{"compound": "Pb on In's site in free-standing monolayer InSe", "method": "rev-vdW-DF2", "remark": "such values missed their lab check", "(+/0) thermodynamic transition level above the valence band edge [eV]": 0.78, "(+/0) thermodynamic transition level below the conduction band edge [eV]": 0.68, "(+1/0) charge transition level relative to the vacuum level [eV]": -5.38, "(0/-) thermodynamic transition level above the valence band edge [eV]": 1.37, "(0/-) thermodynamic transition level below the conduction band edge [eV]": 0.09, "(0/-1) charge transition level relative to the vacuum level [eV]": -4.79}
{"compound": "monoclinic ZrO2", "space_group": "P21/c, no. 14", "system": "W on the Zr site, global-minimum configuration found for each charge state", "method": "DD-r²SCAN", "remark": "not checked against measurements", "(+/0) thermodynamic transition level above the valence band edge [eV]": 3.81, "rate of change with pressure of ET − EV for the (+1/0) level [meV/GPa]": 15, "pressure coefficient of the depth of the (+1/0) charge transition level below the conduction band edge [meV/GPa]": -13}
{"compound": "N on O's site in amorphous In-Ga oxide (In:Ga = 3:1)", "system": "at an O site originally bonded to Ga at 1.97 Å, In at 2.12 Å, In at 2.19 Å, In at 2.32 Å", "method": "HSE06", "remark": "a learned potential made the glass; not checked against measurements, and a related check on crystals missed; one site in one model", "(+/-) thermodynamic transition level above the valence band edge [eV]": 2.05}
{"compound": "additional gold atom in the amorphous As2Se3 matrix", "system": "ground-state site in each structural model, averaged over models", "method": "HSE06 on r²SCAN geometries", "remark": "not checked against measurements; a learned potential made the glass; the guest binds to a flaw of the glass in some cells", "(+/-) thermodynamic transition level above the valence band edge [eV]": 0.97}
{"compound": "Pt_Mo defect in a free-standing 2H-MoTe2 monolayer", "method": "rev-vdW-DF2", "remark": "such values missed their lab check", "(2+/+) thermodynamic transition level above the valence band edge [eV]": -0.28, "(2+/+) thermodynamic transition level below the conduction band edge [eV]": 1.39, "(+2/+1) charge transition level relative to the vacuum level [eV]": -5.36, "(+/0) thermodynamic transition level above the valence band edge [eV]": 0.21, "(+/0) thermodynamic transition level below the conduction band edge [eV]": 0.90, "(+1/0) charge transition level relative to the vacuum level [eV]": -4.87}
{"compound": "3C-SiC", "system": "Zr on the C site", "method": "G₀W₀@r²SCAN + r²SCAN relaxation energies", "remark": "less sure for a partly filled d or f shell; an unsure finite-size correction; not converged with the cell's size; not checked against measurements", "(3+/2+) thermodynamic transition level above the valence band edge [eV]": 0.66}
{"compound": "1T-HfS2", "system": "B on the Hf site", "method": "DD-RSH-CAM", "remark": "this method missed its lab check", "(+/-) thermodynamic transition level above the valence band edge [eV]": 0.74, "(+/-) thermodynamic transition level below the conduction band edge [eV]": 1.31}
{"compound": "S interstitial inside the layer of free-standing monolayer 1T-PtS2", "method": "HSE06", "remark": "the same atoms are lower as another defect; such values missed their lab check", "(+/0) thermodynamic transition level above the valence band edge [eV]": 0.87, "(+/0) thermodynamic transition level below the conduction band edge [eV]": 1.82, "(+1/0) charge transition level relative to the vacuum level [eV]": -6.15, "(0/-) thermodynamic transition level above the valence band edge [eV]": 2.16, "(0/-) thermodynamic transition level below the conduction band edge [eV]": 0.53, "(0/-1) charge transition level relative to the vacuum level [eV]": -4.85}
{"compound": "O adatom on free-standing monolayer GeS (puckered)", "method": "HSE06", "remark": "the defect holds the carrier little better than the perfect sheet does; the carrier is lower when delocalised; the same atoms are lower as another defect; one charge is never the lowest in HSE06 (negative U); such values missed their lab check", "(+/0) thermodynamic transition level above the valence band edge [eV]": -0.45, "(+/0) thermodynamic transition level below the conduction band edge [eV]": 2.91, "(+1/0) charge transition level relative to the vacuum level [eV]": -6.04}
{"compound": "Bi adatom on freestanding monolayer 1T-ZrS2", "method": "r²SCAN+rVV10", "remark": "such values missed their lab check", "(0/-) thermodynamic transition level above the valence band edge [eV]": 1.72, "(0/-) thermodynamic transition level below the conduction band edge [eV]": -0.19, "(0/-1) charge transition level relative to the vacuum level [eV]": -5.08}
{"compound": "h-BN (monolayer, free-standing), defect: H_N", "method": "rev-vdW-DF2", "remark": "such values missed their lab check", "(2+/+) thermodynamic transition level above the valence band edge [eV]": -1.16, "(+2/+1) charge transition level relative to the vacuum level [eV]": -7.13, "(+/0) thermodynamic transition level above the valence band edge [eV]": -0.47, "(+1/0) charge transition level relative to the vacuum level [eV]": -6.45, "(0/-) thermodynamic transition level above the valence band edge [eV]": 4.53, "(0/-1) charge transition level relative to the vacuum level [eV]": -1.45}
{"compound": "cubic Sc2O3", "space_group": "Ia-3", "system": "P on O's site", "method": "HSE06", "remark": "the host's gap may be too narrow; not checked against measurements", "(3+/+) thermodynamic transition level above the valence band edge [eV]": 2.74, "(3+/+) thermodynamic transition level below the conduction band edge [eV]": 2.98, "(+/-) thermodynamic transition level above the valence band edge [eV]": 3.62, "(+/-) thermodynamic transition level below the conduction band edge [eV]": 2.09}
{"compound": "cubic ordered In0.75Al0.25As", "space_group": "P-43m, no. 215", "system": "Si on the In site, ordered alloy", "method": "r²SCAN+rVV10 with HSE06 band edges + a hydrogenic model with r²SCAN's band mass", "remark": "spin-orbit coupling matters here, and is left out; this method missed its lab check", "(+/0) thermodynamic transition level above the valence band edge [eV]": 1.03, "(+/0) thermodynamic transition level below the conduction band edge [eV]": 0.00}
{"compound": "InGaZnO4", "space_group": "P2/m", "system": "Hf on In's site next to Li on Zn's site, with its cations ordered, in its lowest form at each charge", "method": "HSE06", "remark": "not checked against measurements", "(+/0) thermodynamic transition level above the valence band edge [eV]": 0.27, "rate of change with pressure of ET − EV for the (+1/0) level [meV/GPa]": -20, "pressure coefficient of the depth of the (+1/0) charge transition level below the conduction band edge [meV/GPa]": 43}
{"compound": "zinc-blende AlP", "system": "Mo on the Al site", "method": "DD-RSH-CAM", "remark": "less sure for a partly filled d or f shell", "(+/0) thermodynamic transition level above the valence band edge [eV]": 1.53, "(+/0) thermodynamic transition level below the conduction band edge [eV]": 0.96, "(0/-) thermodynamic transition level above the valence band edge [eV]": 2.17, "(0/-) thermodynamic transition level below the conduction band edge [eV]": 0.32}
{"compound": "ferroelectric TaLiO3", "space_group": "R3c, no. 161", "system": "F at an interstitial site", "method": "HSE06", "remark": "a lower state may be missing; the host's gap is unsure; the guest may have taken a host atom's site; this method missed its lab check", "(+/-) thermodynamic transition level above the valence band edge [eV]": 2.47, "(+/-) thermodynamic transition level below the conduction band edge [eV]": 3.02}
{"compound": "CuAu-I Ga0.5Al0.5As", "system": "Ag on the Al site, ordered alloy", "method": "DD-RSH-CAM", "remark": "may be too deep; less sure for a partly filled d or f shell", "(0/-) thermodynamic transition level above the valence band edge [eV]": 0.56, "(0/-) thermodynamic transition level below the conduction band edge [eV]": 1.47, "(-/2-) thermodynamic transition level above the valence band edge [eV]": 0.89, "(-/2-) thermodynamic transition level below the conduction band edge [eV]": 1.14}
{"compound": "wurtzite GaN", "system": "K on the Ga site, global-minimum configuration found for each charge state", "method": "r2SCAN", "remark": "the spin is unsure; not checked against measurements", "(0/-) thermodynamic transition level above the valence band edge [eV]": 0.76, "rate of change with pressure of ET − EV for the (0/-1) level [meV/GPa]": 0, "pressure coefficient of the depth of the (0/-1) charge transition level below the conduction band edge [meV/GPa]": 35}
{"compound": "borosilicate glass with 4 B per 15 Si and one extra Al atom", "system": "ground-state site in each structural model, averaged over models", "method": "DD-PBE0 on r²SCAN geometries", "remark": "not checked against measurements; the glass is a bond-switching model", "(3+/+) thermodynamic transition level above the valence band edge [eV]": 4.27, "(+/0) thermodynamic transition level above the valence band edge [eV]": 6.77}
{"compound": "P_Se point defect in suspended monolayer 1T-SnSe2", "method": "r²SCAN+rVV10+SOC", "remark": "the same atoms are lower as another defect; one charge is never the lowest in HSE06 (negative U); such values missed their lab check", "(+/0) thermodynamic transition level above the valence band edge [eV]": 0.58, "(+/0) thermodynamic transition level below the conduction band edge [eV]": 0.50, "(+1/0) charge transition level relative to the vacuum level [eV]": -5.71}
{"compound": "macedonite (TiPbO3)", "system": "Cr on the Ti site", "method": "DD-RSH-CAM", "remark": "less sure for a partly filled d or f shell; this method missed its lab check", "(0/-) thermodynamic transition level above the valence band edge [eV]": 0.60, "(0/-) thermodynamic transition level below the conduction band edge [eV]": 3.28}
{"compound": "zinc-blende Si0.5Ge0.5", "space_group": "F-43m, no. 216", "system": "C at an interstitial site, chemically ordered alloy, total spin moment of 0 μ_B in the 0 charge state and 1 μ_B in the -1 charge state", "method": "DD-r²SCAN", "(0/-) thermodynamic transition level above the valence band edge [eV]": 0.78, "(0/-) thermodynamic transition level below the conduction band edge [eV]": 0.31}
{"compound": "monoclinic Al7BN8", "space_group": "Cm, no. 8", "system": "Sb on the B site, ordered alloy", "method": "DD-RSH-CAM", "(2+/0) thermodynamic transition level above the valence band edge [eV]": 3.26, "(2+/0) thermodynamic transition level below the conduction band edge [eV]": 2.66, "(0/2-) thermodynamic transition level above the valence band edge [eV]": 4.58, "(0/2-) thermodynamic transition level below the conduction band edge [eV]": 1.33}
{"compound": "Sn_W defect in a free-standing 2H-WS2 monolayer", "method": "HSE06", "remark": "such values missed their lab check", "(-/2-) thermodynamic transition level above the valence band edge [eV]": 2.16, "(-/2-) thermodynamic transition level below the conduction band edge [eV]": 0.20, "(-1/-2) charge transition level relative to the vacuum level [eV]": -3.95}